{"compound": "SiH2CH3(ads) → SiHCH3(ads) + H(ads) on Si-terminated Mo5Si3(110)", "method": "rev-vdW-DF2", "remark": "not checked against measurements", "reaction energy (each species adsorbed separately) [eV]": -0.06}
{"compound": "short-circuited Pt/PbTiO3/Pt heterostructure (tetragonal P4mm film, all layers (001)-oriented)", "system": "17 cation planes thick, ending in PbO, fcc Pt strained to fit the film, abrupt single-domain model, with La in place of all the outermost cations at its top interface, polarized away from the top interface", "method": "r²SCAN+rVV10", "remark": "not checked against measurements; a band edge is near the Fermi level in r2SCAN+rVV10, so carriers may spill into the film", "out-of-plane electric field in the film (negative if it opposes the polarization) [MV/cm]": -2.6}
{"compound": "Ca,Mo-codoped polar orthorhombic ZrO2 (Pca2₁) with 3.12% Ca and 3.12% Mo on the cation sites", "system": "stress-free, one Zr30CaMoO64 SQS, homogeneous ferroelectric reversal along the tetragonal-mediated path", "method": "HSE06 on r²SCAN+rVV10 geometries", "remark": "not checked against measurements", "switching barrier [meV per formula unit]": 23.2}
{"compound": "amorphous In-Ga-O with In:Ga = 1:2", "system": "O atom (bonded to 3 In and 1 Ga; 3.90 Å from the defect) at interstitial H (charge +1; as a hydroxyl; nearest metals Ga at 2.3 Å, In at 2.5 Å, In at 2.5 Å, Ga at 2.7 Å and Ga at 2.9 Å)", "method": "r2SCAN", "remark": "not checked against measurements; a learned potential made the glass; without the cell's charged background, about 0.2 eV higher per unit of positive charge; with the core hole its sign may differ", "initial-state O 1s binding-energy shift (relative to its element's mean in the defect-free film) [eV]": 0.25, "initial-state O 1s binding-energy shift (relative to the same atom without the defect) [eV]": -0.14}
{"compound": "NH3 on fluorinated α-Al2O3(1-102) with 8.2 nm⁻² terminal F and 8.2 nm⁻² bridging F", "system": "adsorbed without dissociation, 0.82/nm²", "method": "HSE06-D3//r²SCAN+rVV10", "remark": "not checked against measurements; the surface is metastable, as it has a lower form; a bond of the surface opens", "adsorption energy (negative if bound) [eV]": -1.51}
{"compound": "multilayer WS2 (N = 5) with layer sequence AbA BcB AbA BaB AcA", "system": "stacking listed bottom to top, anions in uppercase", "method": "rev-vdW-DF2", "remark": "not checked against measurements", "valence band maximum relative to the vacuum above [eV]": -5.401, "conduction band minimum relative to the vacuum above [eV]": -4.332}
{"compound": "rutile cell of 16 TiO2 formula units with 2 Ti replaced with Al and 1 O atom removed", "system": "lowest arrangement found, (101) film at 0% biaxial strain, space group Fmm2, the ideal rutile cell's axes, single domain at 0 K and fixed strain", "method": "LDA", "remark": "the same calculation in r2SCAN+rVV10 missed its lab check; functionals give different space groups; for one orientation of the dopants; the cell is polar, so this may be a frozen ferroelectric's response; undoped rutile TiO2 comes out much too soft", "permittivity between fields of ±1 MV/cm (normal to the film)": 175, "polarization induced by 1 MV/cm (normal to the film, in the stiffer sense) [μC/cm²]": 15.23, "energy density stored at 1 MV/cm (normal to the film, in the stiffer sense) [J/cm³]": 6.00}
{"compound": "gaseous Mo(NtBu)Cl⁺", "system": "cation of: (tert-butylimido)chloromolybdenum", "method": "ωB97M-V//ωB97X-D3(BJ)", "ground-state spin multiplicity": 3}